DFT results

Task: estimate the r2SCAN result for a silicon dopant on a boron site (Si_B) in YbBO₃ (R-3c) (substitution level 1/8) (remark: 4f levels left out; 4f moments left out).
Answer: calculated maximum gap around the Fermi energy 2.518 eV and calculated energy separation between the highest filled and lowest empty states 2.103 eV

Task: estimate the HSE12s result for Sn substituting for Pt (site 3 of 4) in a sheet of Pt4S3Se5 (1 in 12).
Answer: calculated maximum gap around the Fermi energy 2.121 eV and calculated energy separation between the highest filled and lowest empty states 2.121 eV